Relaxed structures from a DFT study of an N vacancy near the interface of HfO2 on GaN(0001)

They can include metastable forms and reference structures, such as a clean host or a free molecule. Learned potentials proposed many of the starting structures, and made any amorphous part.

A periodic cell (Ga150H8Hf72N149O146, net moment 1 μB), relaxed in HSE06:
525
Lattice="11.037 11.47 0 -11.92 11.47 0 0.3635 -0.1144 23.3649" pbc="T T T"
N -2.524 2.605 0.092
N 2.569 3.977 0.115
N -6.586 6.388 0.128
N 4.894 6.386 0.122
N 1.838 7.026 0.149
N -1.227 7.872 0.102
N -10.484 10.254 0.121
N 0.995 10.254 0.117
N -5.198 11.892 0.09
N 6.281 11.894 0.083
N -2.968 14.071 0.092
N -6.14 14.847 0.086
N 5.337 14.852 0.085
N 2.128 15.447 0.12
N -1.667 19.341 0.1
N 0.573 1.592 0.196
N -0.499 4.724 0.157
N -4.479 8.635 0.214
N 7.002 8.636 0.206
N -7.312 9.346 0.222
N 4.168 9.347 0.218
N 0.132 13.061 0.195
N -0.941 16.192 0.158
N 1.397 18.495 0.152
N -3.468 5.638 0.278
N -2.146 10.926 0.336
N 9.334 10.928 0.334
N -3.908 17.106 0.274
N -8.253 12.45 0.369
N 3.227 12.451 0.368
Ga 4.374 4.569 0.72
Ga 0.555 8.43 0.704
Ga -2.659 9.077 0.729
Ga 3.932 16.043 0.725
Ga 0.115 19.899 0.706
Ga -3.098 20.548 0.725
Ga -0.742 2.913 0.828
Ga -3.93 3.789 0.783
Ga 1.263 5.26 0.803
Ga -1.642 6.108 0.831
Ga -5.638 10.077 0.849
Ga 5.844 10.079 0.841
Ga -8.68 10.598 0.771
Ga 2.799 10.599 0.765
Ga -3.434 12.315 0.794
Ga 8.046 12.318 0.788
Ga -1.186 14.381 0.828
Ga -4.372 15.257 0.783
Ga 0.821 16.731 0.807
Ga -2.083 17.578 0.83
Ga 3.558 7.609 0.893
Ga -6.528 13.096 0.875
Ga 4.952 13.1 0.87
Ga -9.672 13.673 0.903
Ga 1.807 13.673 0.905
Ga -5.285 18.331 0.944
Ga 3.115 19.08 0.898
Ga -4.846 6.861 0.951
Ga -11.811 11.389 0.994
Ga -0.334 11.388 0.991
N 4.445 4.573 2.72
N 0.515 8.394 2.708
N -2.594 9.136 2.731
N 4.003 16.047 2.725
N 0.074 19.864 2.711
N -3.033 20.607 2.725
N -0.796 3.006 2.798
N -3.901 3.817 2.757
N 1.36 5.319 2.765
N -1.698 6.102 2.786
N 3.583 7.622 2.819
N -5.65 9.976 2.803
N 5.832 9.98 2.794
N -8.747 10.67 2.766
N 2.731 10.67 2.758
N -3.449 12.232 2.761
N 8.032 12.236 2.754
N -6.539 13.011 2.808
N 4.94 13.013 2.803
N -9.648 13.731 2.839
N 1.828 13.729 2.839
N -1.241 14.472 2.797
N -4.343 15.285 2.758
N 0.917 16.788 2.769
N -2.139 17.572 2.784
N -5.249 18.327 2.847
N 3.137 19.093 2.825
N -4.812 6.857 2.855
N -0.372 11.415 2.889
N -0.812 22.888 2.891
Ga -2.573 2.539 3.412
Ga 2.698 4.062 3.407
Ga -0.39 4.804 3.417
Ga -3.456 5.589 3.432
Ga 4.895 6.331 3.42
Ga 1.8 7.106 3.393
Ga -1.251 7.895 3.385
Ga -4.345 8.666 3.415
Ga 7.135 8.667 3.407
Ga -7.42 9.42 3.409
Ga 4.063 9.425 3.394
Ga -10.494 10.14 3.429
Ga 0.985 10.14 3.424
Ga -2.166 10.912 3.417
Ga 9.313 10.914 3.412
Ga -5.206 11.744 3.433
Ga 6.275 11.747 3.425
Ga -8.309 12.451 3.414
Ga 3.171 12.451 3.407
Ga -3.017 14.006 3.415
Ga -6.122 14.806 3.397
Ga 5.357 14.808 3.395
Ga 2.257 15.531 3.407
Ga -0.834 16.271 3.416
Ga -3.896 17.057 3.429
Ga 4.448 17.806 3.432
Ga 1.356 18.576 3.402
Ga -1.692 19.365 3.384
Ga 0.509 1.75 3.47
Ga 0.065 13.217 3.469
N 4.055 9.416 5.349
N 0.505 1.764 5.411
N -2.573 2.531 5.376
N 2.706 4.071 5.369
N -0.378 4.822 5.384
N -3.462 5.594 5.383
N 4.922 6.347 5.365
N 1.823 7.115 5.358
N -1.255 7.885 5.359
N -4.342 8.648 5.373
N 7.137 8.649 5.364
N -7.429 9.407 5.368
N 0.958 10.156 5.38
N -2.149 10.925 5.373
N 9.329 10.928 5.368
N -5.215 11.71 5.376
N 6.268 11.715 5.368
N -8.317 12.465 5.367
N 3.164 12.461 5.359
N 0.059 13.227 5.41
N -3.019 13.996 5.38
N -6.114 14.78 5.354
N 5.366 14.782 5.351
N 2.266 15.534 5.367
N -0.826 16.285 5.38
N -3.902 17.06 5.381
N 4.471 17.825 5.379
N 1.374 18.581 5.367
N -1.7 19.354 5.356
N 0.516 21.629 5.384
Ga 2.28 2.278 5.995
Ga -0.813 3.046 6.036
Ga 4.475 4.571 5.994
Ga 1.384 5.343 6.014
Ga -1.695 6.105 6.013
Ga -4.797 6.87 6.008
Ga 6.686 6.87 5.999
Ga 3.6 7.634 5.961
Ga 0.504 8.378 6.013
Ga -2.581 9.147 6.025
Ga 8.897 9.151 6.019
Ga -5.667 9.92 6.003
Ga 5.817 9.925 5.99
Ga -8.754 10.678 6
Ga 2.725 10.676 5.992
Ga -0.378 11.43 6.003
Ga 11.099 11.438 5.997
Ga -3.454 12.206 6.017
Ga 8.028 12.212 6.012
Ga -6.545 12.983 5.975
Ga 4.934 12.984 5.967
Ga 1.837 13.738 5.983
Ga -1.258 14.509 6.036
Ga -4.345 15.274 5.999
Ga 7.136 15.276 5.997
Ga 4.035 16.043 5.992
Ga 0.937 16.801 6.01
Ga -2.136 17.574 6.011
Ga 3.142 19.099 6
Ga 0.055 19.852 6.019
N 2.281 2.292 7.944
N 4.48 4.571 7.939
N 3.627 7.641 7.912
N 5.814 9.92 7.939
N -8.761 10.684 7.949
N 2.714 10.675 7.94
N -6.536 12.967 7.916
N 4.941 12.965 7.908
N 1.837 13.737 7.929
N 7.143 15.269 7.949
N 4.046 16.042 7.936
N -0.802 3.055 8.008
N 1.388 5.365 7.995
N -1.702 6.101 7.976
N -4.802 6.873 7.97
N 6.686 6.874 7.961
N 0.503 8.371 7.98
N -2.577 9.149 7.985
N 8.897 9.157 7.978
N -5.672 9.911 7.953
N -0.375 11.439 7.961
N 11.098 11.457 7.951
N -3.45 12.189 7.971
N 8.031 12.199 7.965
N -1.249 14.511 8.011
N -4.34 15.267 7.953
N 0.938 16.802 7.979
N -2.141 17.569 7.976
N 3.136 19.098 7.963
N 0.046 19.853 7.978
Ga -8.304 12.481 8.542
Ga 3.176 12.468 8.534
Ga -6.122 14.747 8.542
Ga 5.364 14.745 8.532
Ga 2.285 15.516 8.546
Ga 0.534 1.755 8.595
Ga 2.716 4.075 8.582
Ga -0.377 4.856 8.645
Ga -3.476 5.595 8.585
Ga 4.917 6.351 8.574
Ga 1.887 7.153 8.598
Ga -1.269 7.874 8.642
Ga -4.349 8.659 8.632
Ga 7.129 8.664 8.621
Ga -7.434 9.412 8.594
Ga 4.056 9.421 8.57
Ga 0.947 10.164 8.58
Ga -2.121 10.922 8.639
Ga 9.357 10.93 8.635
Ga -5.23 11.686 8.585
Ga 6.254 11.692 8.577
Ga 0.092 13.211 8.595
Ga -3.03 13.972 8.583
Ga 8.455 13.98 8.581
Ga -0.826 16.312 8.64
Ga -3.916 17.063 8.581
Ga 4.463 17.826 8.594
Ga 1.377 18.59 8.607
Ga -1.723 19.35 8.644
Ga 0.499 21.654 8.564
N 2.708 4.109 10.525
N -3.508 5.583 10.535
N 4.856 6.354 10.539
N -7.452 9.421 10.548
N 4.021 9.412 10.524
N 0.938 10.12 10.52
N -5.225 11.673 10.53
N 6.252 11.667 10.522
N -8.29 12.498 10.466
N 3.191 12.464 10.458
N -6.131 14.734 10.47
N 5.365 14.719 10.458
N 2.315 15.5 10.483
N -3.956 17.058 10.531
N 0.49 21.665 10.498
N 0.562 1.764 10.567
N -0.395 4.849 10.645
N -1.279 7.856 10.598
N -4.36 8.672 10.586
N 7.11 8.676 10.573
N -2.099 10.926 10.604
N 9.377 10.933 10.6
N 0.121 13.208 10.569
N 8.444 13.948 10.553
N -3.037 13.951 10.554
N 4.431 17.824 10.559
N 1.353 18.584 10.59
N -1.737 19.344 10.603
N -0.823 16.317 10.652
Ga -4.386 15.253 11.047
Ga 2.356 2.295 11.133
Ga -0.811 3.017 11.069
Ga 4.497 4.539 11.146
Ga -4.817 6.889 11.144
Ga 6.649 6.9 11.132
Ga 3.497 7.641 11.084
Ga -8.778 10.727 11.079
Ga 2.701 10.703 11.086
Ga 1.922 13.728 11.124
Ga -1.249 14.483 11.069
Ga 7.099 15.248 11.05
Ga 4.078 15.996 11.117
Ga 1.021 16.745 11.134
Ga 0.023 19.917 11.12
Ga 0.461 8.369 11.205
Ga -3.48 12.134 11.162
Ga 7.994 12.133 11.16
Ga -6.532 12.963 11.166
Ga 4.946 12.954 11.154
Ga 3.119 19.128 11.188
Ga 1.396 5.35 11.279
Ga -1.784 6.105 11.307
Ga -2.597 9.152 11.335
Ga 8.874 9.156 11.331
Ga -5.709 9.938 11.263
Ga 5.765 9.932 11.251
Ga -0.336 11.417 11.263
Ga 11.137 11.449 11.255
Ga -2.23 17.585 11.298
O -0.876 2.788 12.921
H -2.605 9.229 12.89
H 8.838 9.247 12.886
O -8.971 10.993 12.867
O 2.497 11.022 12.865
O -1.327 14.255 12.919
O 7.07 15.142 12.918
O -4.407 15.154 12.915
O 4.353 15.693 12.942
O 1.615 16.737 12.945
O 2.118 5.165 13.041
O -5.078 6.887 12.985
O 6.389 6.909 12.97
O 3.356 7.824 12.986
O 0.606 8.669 13.039
O -6.552 12.73 12.967
O 4.917 12.744 12.955
O -9.41 13.8 13.021
O 2.052 13.854 13.017
O -7.106 15.713 12.967
O 0.183 20.089 12.992
O 0.332 0.082 13.123
O -2.236 6.237 13.075
O -5.831 9.914 13.122
O 5.623 9.923 13.106
O -0.111 11.553 13.129
O -3.612 12.077 13.083
O 7.86 12.077 13.082
O -2.682 17.702 13.072
O 2.95 19.33 13.074
Hf 1.518 7.007 13.845
Hf -3.114 13.938 13.893
Hf 8.377 13.934 13.895
Hf 1.098 18.517 13.891
Hf 0.712 1.935 13.985
Hf 0.25 13.398 13.985
Hf -5.042 5.092 14.084
Hf 5.105 8.061 14.146
Hf -5.46 16.593 14.074
Hf -6.341 8.032 14.183
Hf -8.013 12.281 14.159
Hf 3.47 12.297 14.16
Hf -10.26 10.198 14.337
Hf 2.901 15.814 14.337
Hf 3.419 4.363 14.427
Hf 1.228 10.197 14.353
O 4.72 6.074 14.623
Hf -4.609 11.084 14.607
Hf 6.877 11.088 14.614
O 4.261 17.499 14.614
O -0.044 5.956 14.678
O -0.478 17.455 14.682
O -2.509 4.092 15.047
Hf -2.051 6.183 15.01
O -4.672 9.009 14.984
O 6.785 9.007 14.97
O -2.955 15.571 15.042
Hf -2.481 17.661 15.008
O 1.508 3.389 15.229
O -8.408 10.454 15.177
O 3.089 10.457 15.162
O -10.058 12.26 15.152
O 1.437 12.285 15.157
O 1.037 14.885 15.194
O -1.025 1.838 15.363
O 2.411 5.932 15.43
O -1.471 13.313 15.363
O 3.53 14.001 15.449
O 1.974 17.383 15.425
O 1.435 8.272 15.458
O -6.354 11.838 15.544
O 5.124 11.858 15.541
O -4.194 13.179 15.488
O 7.296 13.168 15.492
O -7.932 13.963 15.48
O 1.002 19.752 15.475
O -4.048 6.288 15.56
O -4.478 17.771 15.567
O -5.944 15.569 15.743
O -0.159 10.173 15.806
O 5.578 15.556 15.774
O -0.608 21.625 15.797
O -2.95 10.74 15.87
O 8.531 10.726 15.859
O -7.196 8.376 16.109
O 4.274 8.393 16.092
O -1.796 7.941 16.22
O -2.237 19.412 16.224
Hf 0.702 4.947 16.324
Hf 0.256 16.419 16.327
Hf 7.821 8.855 16.646
Hf -3.647 8.87 16.663
Hf 10.272 11.65 16.671
Hf -1.217 11.655 16.681
Hf -5.925 13.689 16.681
Hf 5.573 13.692 16.691
O -1.941 16.735 16.848
Hf -2.103 3.14 16.893
O -1.503 5.258 16.855
Hf -7.293 10.384 16.862
Hf 4.195 10.395 16.854
Hf -2.554 14.618 16.89
Hf 2.972 7.146 16.991
Hf 2.083 13.679 17.035
Hf 2.54 18.592 17.006
O 6.231 10.161 17.139
Hf -9.403 13.681 17.052
Hf -0.009 8.585 17.16
O -5.254 10.151 17.155
Hf -0.447 20.055 17.172
O 2.446 4.347 17.347
O 4.646 5.869 17.308
O 4.211 17.327 17.318
Hf -4.8 5.456 17.413
O 1.989 15.809 17.355
Hf -5.254 16.937 17.403
O 0.717 6.592 17.503
O 0.393 12.691 17.546
O -4.398 14.933 17.541
O 0.289 18.065 17.5
O 0.836 1.206 17.552
O -0.1 3.614 17.619
O 7.099 14.912 17.568
O -0.553 15.094 17.625
O -8.375 11.984 17.719
O 3.099 11.982 17.711
O -4.56 7.494 17.892
O 6.903 7.5 17.892
O 2.046 8.898 17.86
O 1.619 20.361 17.866
O -2.125 12.924 18.031
O 9.359 12.91 18.03
O -7.497 14.298 18.114
O 3.981 14.288 18.101
O -0.857 10.2 18.185
O -1.291 21.67 18.186
O -5.808 12.386 18.336
O 5.664 12.377 18.339
O -3.283 9.573 18.676
O 8.196 9.567 18.663
Hf 3.826 4.742 18.798
O -3.068 5.789 18.825
O 4.416 9.833 18.843
Hf 3.385 16.194 18.801
O -3.509 17.267 18.813
Hf -1.1 5.618 18.857
O -7.064 9.846 18.859
Hf -1.544 17.087 18.857
O 3.064 6.724 19.066
O -1.051 7.644 19.122
O 2.624 18.178 19.075
O -1.472 19.113 19.116
Hf 0.043 2.259 19.196
Hf -5.103 10.563 19.172
Hf 6.377 10.558 19.163
Hf -0.395 13.736 19.197
O -6.054 16.321 19.239
O 5.425 16.305 19.243
O 2.114 2.744 19.324
O 1.681 14.215 19.335
O -1.405 3.721 19.649
Hf -7.572 12.624 19.61
Hf 3.896 12.615 19.613
Hf -3.57 7.585 19.712
Hf -8.626 8.912 19.721
Hf 2.849 8.912 19.713
O -1.849 15.194 19.654
Hf -4.015 19.057 19.707
Hf 9.648 10.47 19.946
Hf -1.831 10.473 19.952
O -0.078 0.559 20.312
O -0.512 12.029 20.304
O -5.042 8.908 20.437
O 6.435 8.909 20.433
O -9.147 10.684 20.381
O 2.338 10.694 20.369
O -3.555 11.636 20.434
O 7.918 11.628 20.424
O -6.196 11.536 20.738
O 5.277 11.525 20.733
O -6.358 13.975 20.693
O 5.113 13.966 20.693
O 1.366 5.116 20.778
O 0.92 16.583 20.791
O 1.353 7.886 20.856
O 0.915 19.352 20.86
O 3.909 4.703 20.953
O -2.44 8.736 20.997
O 3.467 16.166 20.956
O -2.88 20.203 20.986
O -1.411 5.895 21.073
O -7.475 7.916 21.135
O 4 7.92 21.131
Hf -5.759 15.878 21.146
O -1.855 17.368 21.069
O -4.591 6.454 21.182
O -0.321 9.863 21.249
Hf 5.719 15.871 21.151
O -5.032 17.928 21.179
O 0.193 2.844 21.296
Hf -0.64 7.827 21.299
O -8.964 12.946 21.317
O 2.514 12.942 21.324
O -0.251 14.311 21.297
O -3.983 14.883 21.283
O 7.493 14.872 21.28
Hf -1.077 19.296 21.296
O -0.765 21.332 21.25
Hf 2.137 3.337 21.434
Hf 2.641 6.437 21.443
Hf 1.694 14.806 21.441
Hf 2.203 17.901 21.445
Hf -4.817 12.809 21.502
Hf 6.657 12.8 21.492
Hf -10.48 11.406 21.617
Hf 1.001 11.407 21.613
Hf -1.481 3.923 21.68
Hf -1.921 15.396 21.682
Hf -5.696 8.019 22.069
Hf 5.781 8.021 22.066
H -3.647 17.226 22.649
H -3.208 5.76 22.653
H -1.678 10.811 22.692
H 9.807 10.812 22.69
H -7.944 12.44 22.717
H 3.532 12.444 22.717
